Simulation summary

Q: What does r2SCAN+rVV10 give for Ba2Nd2Hg2H (I-4) (remark: 4f levels left out)?
A: The calculated bandgap energy is 0.0 eV.

Task: estimate the DFT (r2SCAN) result for MgZrN2 (R-3m).
Answer: energy above the lowest-energy combination of other phases 11 meV atom⁻¹